Relaxed structures from a DFT study of interstitial Be at the P core of the 90° Shockley partial in InP (F-43m)

They can include metastable forms and reference structures, such as a clean host or a free molecule. Learned potentials proposed many of the starting structures, and made any amorphous part.

The defect in the dipole's cell (BeIn288P288, charge -2), relaxed in r2SCAN:
577
Lattice="20.4103 -20.5032 0.021 22.9027 20.5032 -0.0398 0 0 16.707" pbc="T T T"
P 11.441 -10.647 0.016
In 30.62 -6.466 0.015
In 8.948 -6.382 0.014
P 30.568 -3.929 0.022
P 37.66 -3.866 0.008
P 8.847 -3.827 0.017
In 3.971 -3.004 0.008
In 26.047 -2.943 -0.005
In 29.973 0.31 0.019
In 1.146 0.408 0.004
In 8.199 0.393 0.038
P 22.124 2.969 -0.008
In 24.581 3.801 0.015
In 17.399 3.913 -0.005
P 24.644 6.368 0.001
P 31.964 6.361 0.017
P 17.455 6.458 -0.004
In 27.084 7.171 0.024
In 19.852 7.284 -0.008
In 34.368 7.279 -0.014
P 19.849 9.837 -0.008
P 27.083 9.751 -0.001
In 15.043 10.656 0.005
In 22.253 10.674 -0.012
In 29.487 10.65 -0.001
P 14.992 13.204 0.034
P 22.189 13.233 -0.021
P 29.444 13.217 -0.017
In 17.369 14.08 -0.008
In 24.597 14.074 -0.023
P 24.464 16.632 -0.037
In 19.624 17.509 -0.032
In 32.896 -2.981 0.129
P 3.565 -0.463 0.071
In 32.042 3.783 0.053
In 14.529 0.609 0.197
P 32.533 -0.446 0.312
In 12.053 0.601 1.469
P 12.739 -3.722 1.928
In 25.391 0.327 1.884
In 12.667 -6.298 2.028
P 22.886 -0.444 2.028
P 36.263 -0.426 2.032
In 40.911 0.446 2.038
P 11.444 3.046 2.017
In 6.782 3.886 2.033
In 13.806 3.953 2.044
In 9.091 7.282 2.027
P 20.84 16.637 2.05
In 23.232 17.489 2.05
P 22.896 20.041 2.048
P 17.663 -17.508 2.099
In 20.07 -16.663 2.102
P 19.942 -14.109 2.096
P 27.11 -14.072 2.064
In 22.345 -13.265 2.093
In 15.133 -13.2 2.1
P 22.284 -10.714 2.088
P 29.465 -10.682 2.069
P 15.078 -10.635 2.093
In 24.683 -9.863 2.087
In 31.866 -9.858 2.079
In 10.227 -9.768 2.111
In 17.499 -9.8 2.094
P 24.674 -7.324 2.087
P 31.833 -7.32 2.081
P 10.229 -7.182 2.101
P 17.511 -7.242 2.096
In 27.071 -6.488 2.082
In 19.935 -6.403 2.086
In 34.202 -6.427 2.13
P 27.095 -3.968 2.085
P 5.226 -3.842 2.109
P 20.054 -3.848 2.088
In 29.461 -3.067 2.15
In 22.478 -2.976 2.06
In 36.48 -2.986 2.096
In 7.645 -2.931 2.144
In 15.262 -2.925 2.054
P 15.888 -0.44 2.108
In 4.807 0.414 2.138
In 18.259 0.428 2.098
P 25.828 2.888 2.068
P 4.42 2.96 2.076
P 18.534 2.985 2.077
P 33.355 2.985 2.149
In 28.352 3.613 2.091
In 20.942 3.838 2.077
In 35.754 3.883 2.079
P 28.324 6.244 2.087
P 21.028 6.401 2.077
P 35.626 6.443 2.069
P 13.857 6.488 2.073
In 23.442 7.24 2.081
In 30.722 7.203 2.105
In 16.259 7.287 2.083
P 16.246 9.835 2.093
P 23.455 9.807 2.075
P 30.727 9.793 2.083
In 25.872 10.649 2.075
In 18.641 10.677 2.078
P 18.581 13.231 2.072
P 25.822 13.218 2.069
In 20.973 14.081 2.067
In 28.232 14.099 2.074
P 34.123 -3.876 2.171
P 7.257 -0.39 2.258
In 33.874 0.452 2.254
P 29.337 -0.55 2.369
P 12.315 -0.425 3.852
In 11.633 -2.889 4.088
P 26.07 -0.612 4.118
Be 28.09 -0.489 4.141
P 39.806 -0.429 4.147
In 21.76 0.418 4.148
In 37.411 0.481 4.099
P 14.944 2.977 4.114
P 7.899 3.096 4.144
In 24.59 3.782 4.129
In 10.287 3.94 4.117
P 10.281 6.481 4.118
In 27.09 7.198 4.135
P 24.444 16.62 4.145
In 19.655 17.515 4.142
P 21.26 -17.534 4.193
In 23.658 -16.676 4.19
P 16.336 -14.081 4.191
P 23.538 -14.123 4.182
In 25.932 -13.262 4.172
In 18.747 -13.246 4.189
P 18.685 -10.692 4.181
P 25.876 -10.713 4.173
P 11.459 -10.629 4.197
In 21.094 -9.858 4.179
In 28.273 -9.867 4.164
In 13.868 -9.739 4.175
P 21.089 -7.31 4.176
P 28.256 -7.332 4.172
P 13.861 -7.163 4.153
In 23.489 -6.471 4.172
In 30.657 -6.519 4.181
In 16.308 -6.354 4.183
In 9.026 -6.253 4.193
P 30.66 -3.995 4.177
P 23.534 -3.937 4.169
P 37.697 -3.87 4.163
P 16.404 -3.795 4.189
P 9.06 -3.647 4.202
In 25.927 -3.131 4.171
In 3.943 -3.013 4.187
In 18.868 -2.964 4.172
P 3.566 -0.467 4.181
P 19.322 -0.435 4.226
In 1.166 0.417 4.165
In 14.709 0.403 4.186
In 30.727 0.485 4.213
P 29.731 2.911 4.189
P 22.135 2.967 4.155
P 36.963 3.014 4.179
In 17.336 3.837 4.154
In 32.122 3.858 4.242
In 39.374 3.866 4.163
P 17.424 6.399 4.165
P 24.658 6.362 4.151
P 32.007 6.415 4.201
In 19.826 7.247 4.161
In 12.674 7.308 4.16
In 34.41 7.306 4.165
P 12.651 9.848 4.159
P 19.835 9.806 4.16
P 27.106 9.784 4.151
In 15.046 10.681 4.175
In 22.238 10.656 4.16
In 29.516 10.697 4.161
P 15.001 13.229 4.186
P 22.178 13.217 4.155
P 29.512 13.284 4.155
In 17.387 14.081 4.16
In 24.584 14.062 4.153
In 32.973 -3.015 4.279
In 8.376 0.577 4.388
P 33.024 -0.459 4.481
In 10.858 0.586 5.658
P 29.256 -0.589 5.937
In 29.5 -3.078 6.218
P 36.384 -0.459 6.205
In 40.95 0.437 6.244
P 25.781 2.927 6.226
P 11.458 3.033 6.176
P 18.508 2.98 6.247
In 28.279 3.731 6.193
In 20.929 3.824 6.234
In 13.847 3.866 6.218
P 28.29 6.323 6.224
P 13.855 6.423 6.228
P 21.023 6.39 6.245
In 23.44 7.226 6.231
In 9.091 7.277 6.218
P 23.449 9.793 6.243
In 25.866 10.634 6.236
In 18.642 10.659 6.248
P 18.587 13.212 6.241
P 25.81 13.201 6.238
In 20.978 14.075 6.246
In 28.219 14.077 6.236
P 20.847 16.632 6.237
In 23.24 17.493 6.242
P 22.951 20.051 6.245
P 17.664 -17.519 6.3
In 20.071 -16.668 6.29
P 19.941 -14.112 6.282
P 27.11 -14.078 6.275
In 22.346 -13.267 6.275
In 15.117 -13.217 6.278
P 15.067 -10.652 6.261
P 22.285 -10.714 6.27
P 29.469 -10.683 6.255
In 24.684 -9.858 6.258
In 31.866 -9.852 6.273
In 10.224 -9.772 6.284
In 17.49 -9.818 6.268
P 17.507 -7.261 6.26
P 24.676 -7.317 6.261
P 31.852 -7.314 6.274
P 10.226 -7.186 6.281
In 27.077 -6.49 6.263
In 19.928 -6.416 6.265
In 34.229 -6.45 6.306
In 12.663 -6.302 6.266
P 27.123 -3.965 6.258
P 5.202 -3.871 6.267
P 20.038 -3.864 6.261
P 34.181 -3.9 6.343
P 12.724 -3.72 6.27
In 22.456 -2.996 6.265
In 36.537 -3.018 6.26
In 7.61 -2.939 6.267
In 15.226 -2.91 6.3
P 22.82 -0.457 6.275
P 7.006 -0.449 6.319
In 4.641 0.406 6.308
In 18.096 0.436 6.3
In 25.236 0.396 6.257
P 4.409 2.965 6.266
In 6.781 3.876 6.261
In 35.734 3.855 6.295
P 35.608 6.417 6.262
In 30.706 7.224 6.266
In 16.246 7.27 6.25
P 16.242 9.824 6.256
P 30.719 9.808 6.255
P 15.636 -0.373 6.413
P 33.32 2.941 6.394
In 34.052 0.468 6.63
P 10.582 -0.444 8.029
In 28.74 0.419 8.183
In 25.924 -13.213 8.349
P 25.889 -10.669 8.349
In 28.293 -9.83 8.342
P 28.301 -7.284 8.345
P 13.878 -7.242 8.33
In 23.52 -6.425 8.349
In 30.691 -6.407 8.34
P 16.442 -3.851 8.349
P 37.698 -3.924 8.346
P 30.753 -3.84 8.309
In 26.026 -3.012 8.33
In 11.26 -2.913 8.263
In 21.691 0.437 8.343
In 37.452 0.406 8.297
P 29.392 2.912 8.337
P 7.96 2.969 8.324
P 22.107 2.976 8.333
P 15.027 3.112 8.331
In 24.556 3.811 8.306
In 10.318 3.89 8.273
In 17.405 3.912 8.341
P 10.279 6.436 8.296
P 24.634 6.376 8.329
P 17.458 6.459 8.341
In 27.065 7.199 8.315
In 34.32 7.23 8.342
In 12.677 7.258 8.316
In 19.859 7.278 8.338
P 12.659 9.799 8.321
P 19.849 9.833 8.343
P 27.074 9.772 8.33
In 15.048 10.653 8.349
In 22.256 10.664 8.337
In 29.484 10.653 8.343
P 22.188 13.224 8.339
P 29.442 13.219 8.333
In 17.393 14.034 8.336
In 24.598 14.064 8.334
P 24.465 16.624 8.332
In 19.653 17.479 8.337
P 21.262 -17.54 8.38
In 23.653 -16.672 8.374
P 16.316 -14.092 8.374
P 23.543 -14.115 8.364
In 18.733 -13.245 8.369
P 11.421 -10.685 8.374
P 18.683 -10.686 8.362
In 13.843 -9.812 8.354
In 21.097 -9.838 8.356
P 21.111 -7.282 8.356
In 8.946 -6.38 8.37
In 16.314 -6.404 8.353
P 23.619 -3.872 8.352
P 8.845 -3.826 8.371
In 3.971 -3.008 8.37
In 18.882 -2.993 8.356
P 3.581 -0.466 8.445
P 19.296 -0.458 8.351
P 26.335 -0.467 8.366
P 39.831 -0.463 8.351
In 1.17 0.41 8.406
In 8.197 0.393 8.391
P 36.945 2.94 8.378
In 31.885 3.724 8.406
In 39.348 3.853 8.353
P 31.902 6.318 8.36
P 14.998 13.202 8.377
In 33.17 -3.069 8.524
In 14.537 0.604 8.543
P 33.938 -0.602 9.111
In 12.056 0.598 9.814
P 35.956 -0.617 10.12
P 29.916 -0.497 10.235
P 12.733 -3.73 10.284
P 27.11 -14.076 10.42
In 22.347 -13.252 10.448
P 15.039 -10.699 10.448
P 22.296 -10.698 10.441
P 29.461 -10.696 10.424
In 31.864 -9.892 10.422
In 17.465 -9.836 10.45
In 24.696 -9.833 10.438
P 31.83 -7.358 10.412
P 24.709 -7.283 10.432
In 19.921 -6.417 10.446
In 27.112 -6.439 10.425
In 12.661 -6.308 10.384
P 27.191 -3.89 10.407
In 36.493 -3.128 10.436
In 22.468 -2.988 10.441
In 29.582 -3.041 10.402
In 15.253 -2.93 10.416
In 25.215 0.43 10.443
P 4.428 2.957 10.434
P 11.45 3.043 10.367
P 18.535 2.989 10.43
P 25.707 2.963 10.43
In 35.559 3.702 10.425
In 20.943 3.844 10.435
In 28.169 3.798 10.426
In 6.787 3.883 10.387
In 13.812 3.95 10.396
P 35.524 6.303 10.42
P 21.031 6.405 10.432
P 28.259 6.365 10.43
P 13.861 6.485 10.426
In 23.448 7.236 10.432
In 9.091 7.27 10.38
In 16.264 7.283 10.432
P 16.246 9.832 10.444
P 23.455 9.801 10.43
P 30.715 9.795 10.433
In 25.873 10.639 10.43
In 18.644 10.667 10.438
P 18.577 13.221 10.444
P 25.823 13.209 10.426
In 20.973 14.066 10.432
In 28.232 14.093 10.429
P 20.837 16.623 10.434
In 23.23 17.48 10.421
P 22.882 20.032 10.437
P 17.675 -17.521 10.468
In 20.077 -16.659 10.465
P 19.943 -14.106 10.453
In 15.045 -13.28 10.455
In 10.217 -9.78 10.464
P 17.496 -7.27 10.454
P 10.224 -7.193 10.455
In 34.215 -6.542 10.52
P 20.045 -3.859 10.454
P 5.228 -3.848 10.467
In 7.646 -2.934 10.499
P 15.88 -0.443 10.47
P 22.802 -0.442 10.452
In 4.821 0.412 10.505
In 18.247 0.434 10.469
In 40.892 0.431 10.464
P 33.046 2.86 10.538
In 30.693 7.209 10.451
P 34.144 -4.01 10.646
P 7.267 -0.393 10.616
In 32.252 0.398 10.774
P 12.309 -0.426 12.2
In 28.782 0.388 12.342
In 11.63 -2.89 12.441
In 37.05 0.406 12.421
P 21.272 -17.539 12.545
In 23.666 -16.676 12.543
P 16.3 -14.114 12.535
P 23.535 -14.124 12.533
In 18.719 -13.258 12.535
In 25.927 -13.266 12.524
P 11.427 -10.689 12.543
P 18.684 -10.698 12.53
P 25.862 -10.719 12.523
In 28.258 -9.888 12.515
In 13.837 -9.777 12.526
In 21.098 -9.842 12.528
P 28.232 -7.355 12.516
P 21.126 -7.286 12.524
P 13.849 -7.193 12.504
In 30.639 -6.602 12.511
In 16.296 -6.371 12.537
In 23.532 -6.415 12.518
In 9.025 -6.256 12.546
P 30.595 -4.088 12.476
P 23.647 -3.864 12.513
P 16.398 -3.807 12.546
In 3.945 -3.019 12.545
In 18.862 -2.969 12.538
In 26.059 -3.008 12.496
P 3.567 -0.473 12.541
P 26.389 -0.462 12.502
P 39.554 -0.445 12.452
In 1.169 0.412 12.533
In 14.699 0.407 12.542
P 29.38 2.902 12.513
P 14.947 2.98 12.47
P 22.109 2.976 12.532
P 36.885 2.961 12.49
P 7.903 3.091 12.497
In 17.341 3.84 12.512
In 24.55 3.815 12.548
In 39.321 3.827 12.49
In 10.292 3.931 12.468
P 17.427 6.402 12.52
P 24.645 6.384 12.53
P 10.282 6.471 12.469
In 19.83 7.248 12.522
In 27.076 7.215 12.545
In 34.325 7.226 12.511
In 12.673 7.3 12.513
P 12.645 9.839 12.513
P 19.836 9.808 12.525
P 27.101 9.794 12.525
In 15.051 10.641 12.545
In 22.243 10.648 12.521
In 29.515 10.694 12.522
P 22.18 13.209 12.519
P 29.512 13.28 12.51
In 17.371 14.067 12.533
In 24.587 14.051 12.514
P 24.448 16.611 12.508
In 19.611 17.514 12.502
P 37.655 -3.877 12.567
P 9.06 -3.651 12.555
P 19.295 -0.434 12.605
In 21.72 0.43 12.579
In 31.862 3.759 12.615
P 31.898 6.339 12.56
P 14.999 13.181 12.59
In 32.895 -3.145 12.708
In 8.383 0.575 12.745
P 32.192 -0.667 13.185
In 10.861 0.585 14.016
P 30.19 -0.672 14.19
In 29.514 -3.147 14.549
In 40.831 0.421 14.533
P 11.46 3.032 14.532
P 17.651 -17.523 14.613
In 20.062 -16.672 14.623
P 19.934 -14.115 14.622
P 27.107 -14.085 14.625
In 22.339 -13.264 14.62
In 15.102 -13.221 14.623
P 15.066 -10.655 14.608
P 22.285 -10.708 14.617
P 29.46 -10.697 14.603
In 31.856 -9.863 14.629
In 10.223 -9.779 14.629
In 17.491 -9.817 14.617
In 24.683 -9.846 14.607
P 17.52 -7.259 14.608
P 24.687 -7.299 14.608
P 31.812 -7.326 14.641
P 10.226 -7.192 14.63
In 27.087 -6.462 14.603
In 19.944 -6.41 14.612
In 12.661 -6.305 14.614
P 5.208 -3.875 14.621
P 20.075 -3.858 14.604
P 27.123 -3.922 14.603
P 12.721 -3.723 14.621
In 22.502 -2.988 14.614
In 36.432 -3.016 14.646
In 7.613 -2.942 14.621
P 22.928 -0.457 14.617
P 36.064 -0.462 14.597
P 25.749 2.922 14.628
P 4.413 2.962 14.618
P 18.504 2.984 14.611
In 28.215 3.72 14.642
In 20.925 3.834 14.619
In 35.677 3.849 14.602
In 6.784 3.871 14.612
In 13.847 3.87 14.573
P 28.285 6.312 14.634
P 13.853 6.427 14.586
P 21.022 6.397 14.612
P 35.591 6.413 14.596
In 23.44 7.231 14.619
In 30.698 7.222 14.649
In 9.089 7.266 14.568
In 16.249 7.261 14.611
P 16.246 9.811 14.628
P 23.452 9.796 14.611
P 30.716 9.804 14.616
In 25.87 10.629 14.615
In 18.638 10.669 14.611
P 18.577 13.225 14.616
P 25.815 13.196 14.601
In 20.969 14.084 14.6
In 28.222 14.073 14.592
P 20.829 16.645 14.586
In 23.224 17.499 14.586
P 22.867 20.052 14.563
In 34.193 -6.476 14.688
In 15.22 -2.911 14.653
P 7.012 -0.452 14.672
In 4.65 0.405 14.658
In 18.069 0.443 14.669
In 25.387 0.35 14.701
P 33.27 2.955 14.657
P 34.095 -3.932 14.778
P 15.615 -0.372 14.771
In 33.673 0.425 14.943
P 10.585 -0.443 16.387
In 11.261 -2.913 16.616
P 26.764 -0.511 16.62
In 37.338 0.463 16.622
In 10.317 3.892 16.629
P 21.248 -17.541 16.717
In 23.642 -16.68 16.719
P 16.333 -14.074 16.711
P 23.531 -14.124 16.71
In 18.746 -13.234 16.713
In 25.912 -13.23 16.697
P 18.693 -10.676 16.71
P 25.866 -10.691 16.697
In 28.268 -9.863 16.688
In 13.864 -9.786 16.702
In 21.105 -9.832 16.707
P 21.122 -7.277 16.706
P 28.242 -7.328 16.696
P 13.89 -7.221 16.678
In 16.328 -6.391 16.698
In 23.532 -6.42 16.704
P 23.652 -3.873 16.698
P 16.457 -3.84 16.692
In 18.9 -2.986 16.694
P 19.319 -0.453 16.684
P 39.74 -0.437 16.658
In 21.728 0.422 16.669
P 29.611 2.867 16.67
P 7.96 2.969 16.679
P 36.956 3.009 16.673
P 15.022 3.116 16.688
In 39.365 3.87 16.67
P 10.277 6.438 16.651
In 12.673 7.268 16.673
P 12.652 9.811 16.684
